## a single P adatom on bare NiSi(010), in the setting Pnma, whose b is the shortest axis
transition-state theory on r²SCAN+rVV10 results
remark: this method missed its lab check on barriers; probably depends on the cell's size; the thin slab distorts; the surface is metastable, as it has a lower form
rate per path of hopping in the second easiest direction (25 °C): 3.1e-11 s⁻¹
rate per path of hopping in the second easiest direction (100 °C): 1.5e-06 s⁻¹
rate per path of hopping in the second easiest direction (250 °C): 0.36 s⁻¹
rate per path of hopping in the second easiest direction (400 °C): 330 s⁻¹

## HfO2(001) (monoclinic, clean surface), surface Hf atom (bonded to 6 O; 0.9 Å below the adsorbate-free surface's top heavy atom) beside intact adsorbed trisilylamine, coverage 0.95 per nm²
PBEsol ΔSCF on r²SCAN+rVV10 geometries results
remark: its lab check passed, but had no case like this; the surface is metastable, as it has a lower form; at best metastable, as a reacted form is lower; a bond of the surface opens; less sure for a transition metal in a compound
core-level Hf 4f7/2 binding-energy shift (relative to the substrate's own line): 0.10 eV

## clean GaAs(110) surface, reaction Zn(CH3)2(g) → ZnCH3* + CH3* (dissociative adsorption; ZnCH3 goes to the As atom and CH3 to the Ga atom) at two top atoms that face each other across a trough (bare Ga and bare As), 1.35 nm² cell
RPBE//r²SCAN+rVV10 results
remark: not checked against measurements
adsorption energy before reaction (negative if bound): 0.24 eV
reaction energy (from the separated reactants to the product): 0.03 eV

## metathesis reaction GeH4 + BCl3 → GeH3Cl + BHCl2 in the gas phase
ωB97M-V//ωB97X-D3(BJ) results
remark: not checked against measurements
activation enthalpy at 298 K (from separated reactants, singlet path): 106.1 kJ/mol

## intermediate in the gas-phase formation of Hf(CH3)Cl3 and Ga(CH3)2Cl from HfCl4 and Ga(CH3)3 via ligand exchange, singlet, with both the old and the new bonds, off the path
PBE0-D3(BJ)//ωB97X-D3(BJ) results
remark: not checked against measurements
enthalpy at 298 K relative to the separated reactants: -39.5 kJ/mol

## antipolar orthorhombic (Pbca) ZrO2 with Al on 12.5% of the cation sites and compensating vacancies on 3.12% of the O sites, clamped to the polar phase's (001) plane at 0% biaxial strain, in its own lowest orientation, one quasi-random Zr28Al4O62 cell
r²SCAN+rVV10 results
remark: not checked against measurements
shortest edge of the pseudocubic cell: 5.005 Å
middle edge of the pseudocubic cell: 5.027 Å
longest edge of the pseudocubic cell: 5.243 Å

## hydroxylated α-Al2O3(0001), with 15.3 bridging OH per nm², band of the bend of OH bonded to two Al (the 2nd highest in wavenumber of 3 such; 3 modes per cell) at the reacting site after the step Ru(chd)(CO)3 → Ru(chd)(CO)2* + CO (chd = 1,3-cyclohexadiene), 1.4 nm² cell
r²SCAN+rVV10 results
remark: such values missed their lab check in r2SCAN+rVV10; the product may have lower forms; less sure, as it couples to atoms that were held
harmonic wavenumber (intensity-weighted mean): 823 cm-1

## the reaction SiI3* → SiI2* + I* on Si-terminated C49-TiSi2(021) (axes a < c < b)
r²SCAN+rVV10//rev-vdW-DF2 results
remark: the same calculation in rev-vdW-DF2 missed its lab check; the surface itself rearranges; an adsorbate has partly split; DFT didn't follow the whole path; the saddle is mainly another motion than the bond's breaking
activation barrier from the adsorbed reactant: 0.29 eV

## polar orthorhombic (Pca21) Hf0.5Zr0.5O2 with Al on 6.25% of the cation sites and Ta on 6.25% of the cation sites, clamped to the polar phase's (001) plane at +2% biaxial strain, in its own lowest orientation, one quasi-random Hf14Zr14Al2Ta2O64 cell
PBEsol results
remark: not checked against measurements
energy relative to the monoclinic film: 69.6 meV per formula unit

## formation of SiF(OH)3 and SiH2(SiH3)2 from HF and Si(OH)3(SiH(SiH3)2) in an aqueous medium, undissociated molecules at 1 mol/L in pure water, no explicit solvent
ωB97M-V/C-PCM//B3LYP-D4 results
remark: checked against only a few measurements
Gibbs energy of reaction at 25 °C: -156.1 kJ/mol

## amorphous In-Ga-Zn-O (In:Ga:Zn = 1:4:1), O atom (bonded to 2 In, 1 Ga and 1 Zn; 3.67 Å from the defect) at interstitial H (charge +1; as a hydroxyl; nearest metals Ga at 2.3 Å, Ga at 2.4 Å, Ga at 2.7 Å, Ga at 3.0 Å and Ga at 3.0 Å)
HSE06 on r²SCAN geometries results
remark: such values missed their lab check; a learned potential made the glass
quadrupole coupling C_Q of ¹⁷O: -2.54 MHz

## RuAl(110) surface carrying 1.0 F atoms per nm² on its terrace, etch step *RuF3 + *F → RuF4(g) (the Ru is an adatom, and takes F from the terrace), 1.00 nm² cell
r²SCAN+rVV10 results
remark: not checked against measurements; r2SCAN+rVV10's magnetism here may be an artefact
reaction energy (to the adsorbed product in its lowest form found): 0.48 eV

## 4H-silicon carbide (space group P6_3mc), beryllium–titanium complex (Be_{Si}–Ti_{Si}), 4H polytype, charge -1, spin 1/2, on the hexagonal site of Si and the quasi-cubic site of Si, about C1 symmetry, nucleus: Be with 3 C at 1.82 to 1.84 Å, part of the defect, 2.25 Å from the atom with the most spin
r²SCAN on HSE06 geometries results
isotropic ⁹Be hyperfine coupling a: 4.15 MHz
axial ⁹Be hyperfine coupling b (A∥ = a + 2b): -1.40 MHz
quadrupole coupling eQVzz/h of ⁹Be: 1.53 MHz
net spin on the atom (in its Voronoi cell): 0.048 electrons

## Al3Ru2 (space group I4/mmm), cobalt diffusing by the vacancy mechanism, on Al's site, paired with a vacancy of Al, rich limits set by the pure elements or spontaneous vacancies, ignoring other compounds
r2SCAN results
remark: this method missed its lab check; an upper bound; diffusion in real samples may be far faster
activation energy of diffusion with equilibrium vacancies (Ru-rich): 2.91 eV
activation energy of diffusion with equilibrium vacancies (Al-rich): 4.19 eV

## bismuth-doped diamond (Fd-3m, 0.781% of C sites substituted, 1.4×10²¹ cm⁻³), periodic array of neutral dopants, at the undoped r2SCAN lattice, site symmetry -43m
r2SCAN results
remark: not checked against measurements
mean nearest-neighbor distance of Bi: 1.933 Å
displacement of Bi from the lattice site: 0.00 Å
mean nearest-neighbor distance of the replaced atom in the undoped host: 1.541 Å

## clean (10-10)-oriented GaN surface, C atom (bonded to 3 H and C) of intact adsorbed Pt(MeCp)Me3, coverage 1.01 per nm²
HSE06 ΔSCF on r²SCAN+rVV10 geometries results
remark: not checked against measurements; partly dissociated, with a bond stretched by over 18%; at best metastable, as a reacted form is lower
core-level C 1s binding-energy shift (relative to C bonded to 3 H and C in gaseous Pt(MeCp)Me3): -0.73 eV

## magnesia (space group Fm-3m), rhodium-on-magnesium substitution (Rh_{Mg}), charge -1, spin 1, about Oh symmetry, nucleus: O with 5 Mg at 1.97 to 2.09 Å and 1 Rh at 2.28 Å, 2.28 Å from the atom with the most spin, mean of 6 alike
r²SCAN on HSE06 geometries results
remark: in a test radical the isotropic part was over 25% off the all-electron value
isotropic ¹⁷O hyperfine coupling a: -32.1 MHz
axial ¹⁷O hyperfine coupling b (A∥ = a + 2b): -5.59 MHz

## amorphous In-Ga oxide (In:Ga = 1:2), O atom (bonded to 1 In and 2 Ga; 2.66 Å from the defect) at an O vacancy (charge +2; the missing O was bonded to 3 Ga; nearest metals Ga at 2.1 Å, Ga at 2.4 Å, Ga at 2.5 Å, In at 3.2 Å and Ga at 3.3 Å)
HSE06 on r²SCAN geometries results
remark: such values missed their lab check; a learned potential made the glass
quadrupole coupling C_Q of ¹⁷O: 5.65 MHz

## SiH2SiH2* decomposition to 2 SiH2* over silicon-terminated HfSi(210) (axis convention b < c < a)
r²SCAN+rVV10//rev-vdW-DF2 results
remark: not checked against measurements
reaction energy (each species adsorbed separately): 0.34 eV

## gas-phase dissociative electron attachment e⁻ + La(NH2)(NMe2)2 → La(NH2)(NMe2) + NMe2⁻
B2GP-PLYP-D3(BJ)//ωB97X-D3(BJ) results
remark: not checked against measurements
thermochemical threshold energy at 0 K: 3.04 eV

## reaction Zr(CH3)2Cp2* → Zr(CH3)2(Cp)* + (Cp)* on Si-terminated ZrSi2(021) (axes c < a < b)
r²SCAN+rVV10//rev-vdW-DF2 results
remark: this method puts whole depositions too far uphill
reaction energy (each species adsorbed separately): -0.30 eV

## H2O2-mediated cleavage of the Hf–N bond in aqueous solution (O–O bond preserved, oxidised hafnium nitride surface modelled as a Hf(OH)3-NHHf(OH)3 cluster), 3 further explicit waters, etchant at 1 mol/L, a path on which the metal first binds the new group
LC-ωPBE-D3(BJ)/SMD//B3LYP-D4 results
remark: this method missed its lab check; includes the metal's uptake of water; the metal may hold too few waters; forms with a further bridge, which can be much lower, were left out
Gibbs energy of the first transition state relative to the separated reactants (Hf-O forms, 25 °C): -143.1 kJ/mol
Gibbs energy of the second intermediate relative to the separated reactants (with the bond whole and a new group other than water on the metal, 25 °C): -188.3 kJ/mol
Gibbs energy of the third intermediate relative to the separated reactants (with the bond whole and a new group other than water on the metal, 25 °C): -187.7 kJ/mol
Gibbs energy of the fourth transition state relative to the separated reactants (Hf-N breaks, 25 °C): -117.0 kJ/mol

## rutile SnO2 (space group P42/mnm), Mn on Sn's site, net spin 4 μB at charge +1 and 3 μB at charge 0
HISS results
remark: such values missed their lab check
emission width at 0 K (electron capture at charge +1): 0.54 eV

## lanthanum-doped Hf0.25Zr0.75O2 in the polar Pca2_1 phase, La on 6.25% of cation sites with compensating V_O on 1.56% of O sites, stress-free, one quasi-random Zr23Hf7La2O63 cell, uniform polarization reversal with the polar and spacer layers swapping roles
HSE06 on r²SCAN+rVV10 geometries results
remark: not checked against measurements
switching barrier: 38.6 meV per formula unit

## monoclinic ZrO2(-111) hydroxylated to 4.5 bridged OH groups/nm², surface Zr atom (bonded to 6 O, and to N of the adsorbate; 1.5 Å below the adsorbate-free surface's top heavy atom) beside intact adsorbed trisilylamine, coverage 0.75 per nm²
PBEsol ΔSCF on r²SCAN+rVV10 geometries results
remark: its lab check passed, but had no case like this; its calibration, in a metal, may not carry over; less sure for a transition metal in a compound
core-level Zr 3d5/2 binding energy (from the vacuum level of the adsorbate-free surface, calibrated to one measured line): 185.77 eV

## splitting of adsorbed WOCl4 into adsorbed WCl4 and one O adatom on the Si-terminated (112) face of tetragonal WSi2 precovered with oxygen at an areal density of 12.1 atoms/nm², 1.24 nm² cell
RPBE//rev-vdW-DF2 results
remark: the barrier may be far too high, as the path may not begin at the reactant's lowest pose; the surface itself rearranges; the layer rearranges into a higher form than its reference, and a lower one may exist; may include a further rebuilding of the surface; it binds differently on the clean surface
energy of the transition state less that on the clean surface, both relative to the gas: 2.69 eV

## bare CoSi2(111), ending in a Si-Co-Si trilayer, ordered monolayer of the thiol C12H26S (R-SH → RS* + ½ H2, R = dodecyl), 4.1 molecules per nm², 2 per cell
rev-vdW-DF2 results
remark: this kind of calculation missed its lab check; such changes were mostly too negative
change in work function on coating: -1.67 eV

## the reaction CHC(O)CHC(O)O* → CC(O)CHC(O)O* + H* on Pt(111)
rev-vdW-DF2 results
remark: this method missed its lab check
activation barrier from the adsorbed reactant: 0.90 eV

## otherwise uncovered (110) surface of AlSb, reaction H2(g) + Cl* → H* + HCl(g) (exchange with a surface group; the molecule's H atom bonds to the surface group's Cl atom, and the rest of the molecule stays on the surface) at a surface Al atom, a neighbouring Sb bears H, 1.61 nm² cell
r²SCAN+rVV10 results
H-Cl distance at the transition state (a bond that the reaction forms): 1.61 Å
H-H distance at the transition state (a bond that the reaction breaks): 0.98 Å
Al-Cl distance at the transition state (a bond that the reaction breaks): 2.79 Å
lower bound on the transition state's imaginary frequency: 442 cm-1

## the reaction HCOOH* → CHOH* + O* on Ir(111) precovered with 1.9 acac per nm², 1.61 nm² cell, acac: acetylacetonate
rev-vdW-DF2 results
remark: this method missed its lab check on clean surfaces' barriers; any barrier to entering the layer is left out
energy of the transition state relative to the gas-phase reactant: 0.16 eV

## A-lanthana, interstitial cobalt (Co_{i}) diffusion, path: the lowest for long-range travel within one plane, charge +1
r2SCAN results
remark: the supercell may bias an open shell's anisotropy; not checked against measurements
slope of the migration barrier with tensile biaxial strain in the (001) plane: -71 meV/%
slope of the migration barrier with tensile strain under uniaxial stress along [100] (minimum over orientations): -40 meV/%
slope of the migration barrier with tensile strain under uniaxial stress along [100] (maximum over orientations): 36 meV/%

## H-terminated InN(0001), reaction H2O(g) + H* → OH* + H2(g) (exchange with a surface group; the molecule's H atom bonds to the surface group's H atom, and the rest of the molecule stays on the surface) at a surface In atom, H on three top atoms in four, 1.30 nm² cell
RPBE//r²SCAN+rVV10 results
remark: not checked against measurements
activation barrier (from the adsorbed state): 0.63 eV
transition-state energy (relative to the separated reactants): 0.07 eV
reverse barrier (from the adsorbed products): 0.27 eV